At the RPBE//rev-vdW-DF2 level, CHOH(ad) on an Ir(111) slab preloaded with 1.9 C5H4Et groups per nm² (1.61 nm² cell) (remark: the same calculation in rev-vdW-DF2 missed its lab check on clean surfaces; the clean surface's cell may differ in width) shows a change in adsorption energy relative to the clean surface (positive = weaker binding) of 0.23 eV.
At the r²SCAN+rVV10//rev-vdW-DF2 level, Al(CH3)2Cl adsorbed on Al-terminated Al3Ti(110) precovered with 15.0 F per nm² (1.4 nm² cell) (remark: the same calculation in rev-vdW-DF2 missed its lab check on clean surfaces; the surface itself rearranges; the layer rearranges into a higher form than its reference, and a lower one may exist; an adsorbate has partly split; an adsorbed state may be short-lived; the layer has a lower arrangement that the search missed; may include a further rebuilding of the surface; it binds differently on the clean surface) shows a change in adsorption energy relative to the clean surface (positive = weaker binding) of -0.06 eV.
At the RPBE//rev-vdW-DF2 level, CH₃CH₂OH(ad) on a Mo(110) slab preloaded with 2.3 C5H4Et groups per nm² (1.75 nm² cell) (remark: the same calculation in rev-vdW-DF2 missed its lab check on clean surfaces; the clean surface's cell may differ in width; it binds differently on the clean surface) shows a change in adsorption energy relative to the clean surface (positive = weaker binding) of 0.53 eV.
According to rev-vdW-DF2, Ni(iPr-dad)2 adsorbed on Al/Ni-terminated NiAl(110) precovered with 21.9 Ni per nm² (1.64 nm² cell, iPr-dad: 1,4-diisopropyl-1,4-diazabutadiene) (remark: this method missed its lab check on clean surfaces; it binds differently on the clean surface) has a change in adsorption energy relative to the clean surface (positive = weaker binding) of -1.67 eV.
At the optB88-vdW//rev-vdW-DF2 level, RhCl₃ on Al/Rh-terminated RhAl(110) with 5.9 preadsorbed Cl atoms/nm² (1.01 nm² cell) (remark: the same calculation in rev-vdW-DF2 missed its lab check on clean surfaces; an adsorbed state may be short-lived; it may split as it lands) shows a change in adsorption energy relative to the clean surface (positive = weaker binding) of 1.43 eV.
At the optB88-vdW//rev-vdW-DF2 level, HCO adsorbed on Ru(0001) precovered with 4.9 C2H5 per nm² (1.02 nm² cell) (remark: the same calculation in rev-vdW-DF2 missed its lab check on clean surfaces; an adsorbed state may be short-lived; the layer has a lower arrangement that the search missed; the search may have missed a lower arrangement of the layer) shows a change in adsorption energy relative to the clean surface (positive = weaker binding) of 0.08 eV.
According to RPBE//rev-vdW-DF2, Al-terminated RuAl(100) with 11.2 H per nm² preadsorbed plus a further adsorbed H atom (1.61 nm² cell) (remark: the same calculation in rev-vdW-DF2 missed its lab check on clean surfaces; the clean surface's cell may differ in width) has a change in adsorption energy relative to the clean surface (positive = weaker binding) of 0.05 eV.
According to rev-vdW-DF2, SiH3SiH2SiH2 adsorbed on Ni/Si-terminated NiSi(111) precovered with 1.9 (EtCp) per nm² (1.54 nm² cell) (remark: this method missed its lab check on clean surfaces; the clean surface's cell may differ in width) has a change in adsorption energy relative to the clean surface (positive = weaker binding) of 0.00 eV.
At the optB88-vdW//rev-vdW-DF2 level, SiHCl₂ on the Si-terminated (112) surface of tetragonal MoSi₂ bearing 2.4 (CH₃)₃CN species per nm² (1.65 nm² cell) (remark: the same calculation in rev-vdW-DF2 missed its lab check on clean surfaces; the layer rearranges into a higher form than its reference, and a lower one may exist; an adsorbed state may be short-lived; the clean surface's cell may differ in width) shows a change in adsorption energy relative to the clean surface (positive = weaker binding) of 0.45 eV.
At the r²SCAN+rVV10//rev-vdW-DF2 level, OOH adsorbed on Rh(111) precovered with 11.9 O per nm² (1.01 nm² cell) (remark: the same calculation in rev-vdW-DF2 missed its lab check on clean surfaces; the layer rearranges into a higher form than its reference, and a lower one may exist; an adsorbed state may be short-lived; a bond is so stretched that an adsorbate may be little more than its pieces; includes a transfer of charge that depends on the cell, and is probably overstated; the slab's lower magnetic state isn't used) shows a change in adsorption energy relative to the clean surface (positive = weaker binding) of 0.69 eV.
At the optB88-vdW//rev-vdW-DF2 level, Si₃H₈ adsorbed on Si-terminated CoSi₂(111) precovered with 0.7 iPr-dad per nm² (1.49 nm² cell, iPr-dad: 1,4-diisopropyl-1,4-diazabutadiene) (remark: the same calculation in rev-vdW-DF2 missed its lab check on clean surfaces; the clean surface's cell may differ in width) shows a change in adsorption energy relative to the clean surface (positive = weaker binding) of -0.21 eV.
At the r²SCAN+rVV10//rev-vdW-DF2 level, TaBr₅ on TaSi₂(101̄2) with Si termination and an Cl precoverage of 7.9 per nm² (1.53 nm² cell) (remark: the same calculation in rev-vdW-DF2 missed its lab check on clean surfaces; the surface itself rearranges; the layer rearranges into a lower form than its reference; an adsorbed state may be short-lived; may include a further rebuilding of the surface; the clean surface was searched harder than the layer; it binds differently on the clean surface) shows a change in adsorption energy relative to the clean surface (positive = weaker binding) of 1.70 eV.